DFT results

HSE06 gives the zinc-blende mercury(II) selenide(110) surface (4.4 Å thick) an electron affinity of 4.0 eV.
PBE predicts that the (100) face of ZrTiO4 (zirconium titanate) (I-4m2, No. 119) (5.9 Å thick) has an electron affinity of 4.0 eV.
HSE06@PBE predicts that the PbSn2O3(010) surface (P2_1/m, No. 11) (5.9 Å thick) has an electron affinity of 3.4 eV.
revTPSS predicts that a sheet of Janus SnSSe (P3m1) (2 layers) (remark: doubtful) has an electron affinity of 5.1 eV.
PBE0@PBE gives the InAlN2(11-20) surface (P3m1, No. 156) (9.8 Å thick) an electron affinity of 3.6 eV.
r2SCAN gives the zinc-blende tin monocarbide(110) surface (hydrogen-terminated film, 3.6 Å thick) an electron affinity of 1.9 eV.
PBE gives a 2D sheet of ScBiSb2Se2Te4 an electron affinity of 4.4 eV.
RPBE predicts that the (11-20) surface of Ga2NAs (P3m1) (3.6 Å film) has an electron affinity of 3.1 eV.
PBE+D3(BJ) predicts that a 2D sheet of Bi2ScSbSe2Te4 (Pm, No. 6) (2-layer) (remark: doubtful) has an electron affinity of 4.5 eV.
PBEsol gives the GaBP2(11-20) surface (P3m1, No. 156) (5.2 Å thick) an electron affinity of 5.3 eV.
HSE06+D4 predicts that the (11-20) surface of InGaAsBi (R3m) (11.0 Å film) has an electron affinity of 3.8 eV.
PBE gives the (100) face of NaTaO3 (sodium metatantalate) (Cmcm, No. 63) (14.4 Å thick) an electron affinity of 3.5 eV.
PBEsol predicts that a 2D sheet of PtSSe (remark: doubtful) has an electron affinity of 4.8 eV.
HSE06 gives a sheet of GeBiSbTe4 (R3m) (1 layer) (remark: doubtful) an electron affinity of 4.2 eV.
LDA predicts that a 2D sheet of CrSiTe3 (chromium silicon tritelluride) (R-3, No. 148) (1-layer slab) has an electron affinity of 4.8 eV.
r²SCAN+rVV10 gives a 2D sheet of GeBi2Te4 (R3m, No. 160) (1-layer slab) (remark: doubtful) an electron affinity of 4.2 eV.